* Ta2Mo4C3N3 [P-62m], spin-orbit: if heavy: the Boltzmann equation for a metal (r²SCAN, scaled by Ziman's formula, with PBEsol's spin-orbit correction) phonon-limited resistivity at 77 K by Ziman's formula 0.84 μΩ cm